r2SCAN+D3(BJ) gives gallium at the titanium position in Ti2HfBa3O9 (P-3m1) (substitution level 1/6) (remark: doubtful) a cell spin magnetic moment of 1 μB.
HSE06 gives Cs2PoI6(111) (Fm-3m) (6.8 Å thick film) a computed band gap of 2.87 eV.
PBEsol predicts that PdTa3(010) (Cmmm) (11.0 Å thick film) has a density of states within about 0.2 eV of the Fermi energy of 0.974 states/eV per atom.
PBEsol predicts that a slab cut parallel to the (100) plane of RhMnSrGe2 (with a thickness of about 8 Å) has a workfunction of 3.70 eV.
HSE06 predicts that MnCr2(10-10) (P-3m1) (10.2 Å thick film) (remark: doubtful: it includes the strain energy of another functional's geometry) has a surface energy γ of 3.51 J/m².
r2SCAN predicts that Zr2Si2TeS (P4mm) has an average volume per atom of 19.9 Å³ per atom.
DD-r2SCANH predicts that neutral hydrogen at an interstitial site in Au3NiKC6N6 (P312) (34 atoms/cell) has a computed E_LUMO − E_HOMO of 1.251 eV, a cell spin magnetic moment of 3 μB and a highest spin magnetic moment among all atomic sites of 1.760 μB.
HSE06 predicts that B4Si4Ge4AsP3 (P-4) has a computed band gap of 0.73 eV.
AM05 predicts that neutral lithium at an interstitial site in zinc-blende MgS (Mg-rich case, periodic cell with 54 atoms) (remark: doubtful: it includes the strain energy of another functional's geometry) has a formation energy E_f of 0.72 eV.
r2SCAN+SOC predicts that the (110) surface of Hf4VN4 (I4/m) (14.6 Å film) has a workfunction of 2.86 eV.
PBEsol gives a neutral vanadium vacancy (6-fold site) in GaV5Ge2 (C2/c) (32-atom simulation cell, with respect to the elemental phases) a formation energy E_f of 2.47 eV.
PBEsol predicts that a neutral Ga vacancy (site 2 of 3) in Mg2PdGa8 (P4/mmm) (33-atom cell, from the pure elements) has a formation energy E_f of 0.73 eV.
HSE06 predicts that the (0001) surface of MoPt3Pd3 (P63/m) (6.7 Å film) has a computed band gap of 0.00 eV.
MACE-MPA-0 (machine-learned potential) gives Ni2CoSr(11-20) (R-3m) (8.0 Å thick film) a surface energy γ of 1.30 J/m².
HSEsol predicts that RhRu3(100) (Imm2) (8.1 Å thick film) has a workfunction of 4.49 eV.
r2SCAN gives Zn5Cd3Se4Te4 (R3m) an a-axis lattice constant of 4.275 Å and a cell parameter along the c axis of 84.69 Å.